DFT results

According to SG4, In4NPSb2 (space group I-4) has an E$_f$ of 0.1 eV/atom.
According to DFT-r2SCAN, Sr$_2$ScTaO$_6$ (space group P4/mmm) has an E$_f$ of -3.5 eV/atom.
According to DFT (LDA), MgZnNa$_2$F$_6$ (space group Fm-3m) has an E$_f$ of -3.0 eV/atom.
At the rVV10 level, ordered TiS$_{0.5}$Se$_{1.5}$ (space group P-3m1) shows an E$_f$ of -1.2 eV/atom.
At the DFT (LDA) level, BaAgP (space group P6$_3$/mmc) shows an E$_f$ of -0.8 eV/atom.
At the PBEsol+D3(BJ) level, Li$_2$HgSiS$_2$Se$_2$ (space group C2) (remark: doubtful: it includes the strain energy of another functional's geometry) shows an E$_f$ of -0.8 eV/atom.
According to WC, B$_3$GaP$_4$ (space group P3m1) (remark: doubtful: it includes the strain energy of another functional's geometry) has an E$_f$ of -0.2 eV/atom.
At the DFT-PBEsol level, SrNi$_2$Zn$_3$ (space group P6/mmm) shows an E$_f$ of -0.2 eV/atom.
At the DFT-r2SCAN level, Ta$_2$NbCN$_2$ (space group Ama2) shows an E$_f$ of -1.0 eV/atom.
According to DFT-PBEsol, ordered CsBr$_{0.75}$I$_{0.25}$ (space group Cmmm) has an E$_f$ of -1.8 eV/atom.
At the DFT-r2SCAN level, AgCuCo2O4 (space group P-6m2) shows an E$_f$ of -1.1 eV/atom.
At the r2SCAN+SOC level, ordered Hf$_{0.5}$Zr$_{0.5}$Cu (space group P4mm) shows an E$_f$ of -0.1 eV/atom.
At the AM05 level, Ba$_{10}$CaLa (space group I4/mmm) shows an E$_f$ of 0.0 eV/atom.
According to DFT-HSE06, BiScS$_3$ (space group P2$_1$/m) (remark: doubtful: it includes the strain energy of another functional's geometry) has an E$_f$ of -1.3 eV/atom.
At the PET-OMat-S (machine-learned potential) level, Ti$_4$AgC$_2$Sb (space group P-6m2) shows an E$_f$ of -0.6 eV/atom.
According to MACE-MPA-0+D3(BJ) (machine-learned potential), Na$_3$LiCl$_3$Br (space group P4/mmm) has an E$_f$ of -2.0 eV/atom.
According to DFT-r2SCAN, Hf2PdIn (space group P4/mmm) has an E$_f$ of -0.4 eV/atom.
At the MACE-MPA-0 (machine-learned potential) level, Ba$_2$Ca$_3$Bi$_2$O$_2$ (space group P-4m2) shows an E$_f$ of -1.7 eV/atom.
At the DFT (LDA) level, SiC (space group P3m1) shows an E$_f$ of -0.3 eV/atom. Experiment gives SiC (cubic, F-43m) a formation enthalpy of -66.9 kJ/mol, or -0.347 eV/atom (298 K).
At the RPA@r2SCAN level, ScSnIO6 (space group P312) shows an E$_f$ of -1.5 eV/atom.
At the MS-B86bl level, CaY$_2$Ru (space group P4/mmm) shows an E$_f$ of -0.2 eV/atom.
At the rVV10 level, Ti$_2$SnS$_5$Te (space group P1) shows an E$_f$ of -1.0 eV/atom.
According to r2SCAN+D3(BJ), MgAg$_2$SiS$_4$ (space group I-42m) has an E$_f$ of -0.8 eV/atom.
According to PET-OMat-S (machine-learned potential), CoNi$_2$Ga (space group P4/mmm) has an E$_f$ of -0.2 eV/atom.
According to TM, Mg$_2$NiAu$_4$ (space group I4/mmm) has an E$_f$ of -0.2 eV/atom.
According to rSCAN, Ti3MoC2As2 (space group P3m1) (remark: doubtful: it includes the strain energy of another functional's geometry) has an E$_f$ of -0.9 eV/atom.
At the DFT-r2SCAN level, Zr$_2$Pt$_2$Se$_7$Te (space group P3m1) (remark: doubtful: it includes the strain energy of another functional's geometry) shows an E$_f$ of -1.0 eV/atom.
According to MS0, KCa$_4$Sb$_3$ (space group P4/mmm) has an E$_f$ of -0.8 eV/atom.
At the DFT (LDA) level, B$_2$Al$_4$N$_3$As$_3$ (space group P3m1) (remark: doubtful: it includes the strain energy of another functional's geometry) shows an E$_f$ of -0.4 eV/atom.
According to DFT (LDA), FeNiP (space group P4/nmm) (remark: doubtful: it includes the strain energy of another functional's geometry) has an E$_f$ of -0.5 eV/atom.
According to RPA@PBEsol, Co$_2$Ni$_2$GeSi (space group P4mm) (remark: doubtful: it includes the strain energy of another functional's geometry) has an E$_f$ of -0.2 eV/atom.
At the PET-OMat-S (machine-learned potential) level, Mo3Ru (space group P2/m) shows an E$_f$ of 0.1 eV/atom.